{"formula": "titanium niobium carbide (Ti7NbC4)", "sg": "R3m", "case": "biaxially strained by -1.2% in the (10-10) plane", "xc": "PBE", "density of states within about 0.4 eV of the Fermi level [states/eV per atom]": 0.570, "energy relative to the unstrained cell [meV/atom]": 3.321, "mean in-plane stress, positive in tension [GPa]": -3.151}
{"formula": "Sr-Sc-Cu compound SrScCu10", "sg": "P6/mmm", "xc": "r2SCAN", "density of states within about 0.4 eV of the Fermi level [states/eV per atom]": 0.467}
{"formula": "Ti3C2Si MAX phase", "case": "biaxially strained by -0.8% in the (0001) plane", "xc": "r2SCAN", "density of states within about 0.4 eV of the Fermi level [states/eV per atom]": 0.303}
{"formula": "tantalum tungsten carbide (Ta3W3C4)", "sg": "P3m1", "xc": "LDA", "density of states within about 0.4 eV of the Fermi level [states/eV per atom]": 0.419}
{"formula": "VPtS2Se2", "sg": "P-3m1", "case": "biaxially strained by +0.8% in the (0001) plane", "xc": "vdW-DF-cx", "density of states within about 0.4 eV of the Fermi level [states/eV per atom]": 0.475, "spin polarisation near the Fermi level [%]": 71.31, "largest spin moment on one atom [μB]": 1.324}
{"formula": "Pt4Ni4GeSi7", "sg": "Pm", "case": "-3.6% biaxial (001) strain at constant perpendicular cell length", "xc": "PBE", "density of states within about 0.4 eV of the Fermi level [states/eV per atom]": 0.301, "energy relative to the unstrained cell [meV/atom]": 49.21, "mean in-plane stress, positive in tension [GPa]": -17.03}
{"formula": "Fe-Co-Ni compound Fe3Co2Ni7", "sg": "Pmm2", "case": "biaxially strained by +2.4% in the (001) plane", "xc": "PBEsol", "density of states within about 0.4 eV of the Fermi level [states/eV per atom]": 0.853, "spin polarisation near the Fermi level [%]": -53.64, "largest spin moment on one atom [μB]": 2.851, "energy relative to the unstrained cell [meV/atom]": 9.636, "mean in-plane stress, positive in tension [GPa]": 5.949}
{"formula": "hafnium zirconium nitride (Hf5Zr3N8)", "sg": "Cm", "xc": "PBEsol", "density of states within about 0.4 eV of the Fermi level [states/eV per atom]": 0.304}
{"formula": "Ti6CN5", "sg": "C2/m", "case": "biaxially strained by -3% in the (001) plane", "xc": "PBE", "density of states within about 0.4 eV of the Fermi level [states/eV per atom]": 0.364, "energy relative to the unstrained cell [meV/atom]": 35.09, "mean in-plane stress, positive in tension [GPa]": -20.23}
{"formula": "iron silicide (Fe5Si3)", "sg": "P63/mcm", "case": "biaxially strained by -1.2% in the (0001) plane", "xc": "r2SCAN", "density of states within about 0.4 eV of the Fermi level [states/eV per atom]": 0.631, "spin polarisation near the Fermi level [%]": -53.59, "largest spin moment on one atom [μB]": 2.130, "measured": "unstrained Fe5Si3 (D8_8 (Mn5Si3 type), P63/mcm): ordered moment = 1.55 μB (for Fe, 0 K, 6g site)"}
{"formula": "niobium vanadium nitride (NbVN2)", "sg": "P-6", "case": "biaxially strained by -3% in the (0001) plane", "xc": "PBEsol", "density of states within about 0.4 eV of the Fermi level [states/eV per atom]": 0.145, "energy relative to the unstrained cell [meV/atom]": 44.51, "mean in-plane stress, positive in tension [GPa]": -26.25}
{"formula": "ZrSnS3Te", "sg": "P3m1", "case": "biaxially strained by -1.5% in the (0001) plane", "xc": "PBE+D3(BJ)", "density of states within about 0.4 eV of the Fermi level [states/eV per atom]": 0.265, "energy relative to the unstrained cell [meV/atom]": 3.717, "mean in-plane stress, positive in tension [GPa]": -1.589}
{"formula": "hP12-tungsten diboride", "case": "biaxially strained by -1.6% in the (10-10) plane", "xc": "SCAN", "density of states within about 0.4 eV of the Fermi level [states/eV per atom]": 0.241}
{"formula": "hafnium vanadium selenide (HfVSe4)", "sg": "Pc", "xc": "LDA", "density of states within about 0.4 eV of the Fermi level [states/eV per atom]": 0.479, "spin polarisation near the Fermi level [%]": 61.42, "largest spin moment on one atom [μB]": 1.148}
{"formula": "tungsten chromium oxide (WCr3O8)", "sg": "Cmmm", "case": "biaxially strained by +1.6% in the (001) plane", "xc": "r2SCAN", "density of states within about 0.4 eV of the Fermi level [states/eV per atom]": 0.193, "spin polarisation near the Fermi level [%]": 98.62, "largest spin moment on one atom [μB]": 2.642}
{"formula": "MgTi4O8", "sg": "R-3m", "xc": "GFN1-xTB (tight binding)", "density of states within about 0.4 eV of the Fermi level [states/eV per atom]": 0.640}